DFT results

At the rev-vdW-DF2 level, the band of the antisymmetric C-H stretch of CH3 bonded to N (the higher in wavenumber of 2 such; one mode per cell) at the reacting site after the step Si-H* + Hf(NEtMe)4 → Si-Hf(NEtMe)3* + HNEtMe on Si(100)-(2×1):H with one H bonded to each Si of every dimer (1.2 nm² cell) (remark: not checked against measurements; the product may have lower forms) shows an out-of-plane IR intensity per cell of 0.3 km/mol. According to GGA-PBEsol, the band of the bend of GeH bonded to three Ge (2 modes per cell) at the reacting site before the step Ge-H* + HfCl4 → Ge-Cl* + HfHCl3 on Ge(100)-(2×1), with one H on each dimer atom (1.3 nm² cell) (remark: not checked against measurements; rough, from few k-points) has a sum of the two in-plane components of the infrared intensity per cell of 1100 km/mol.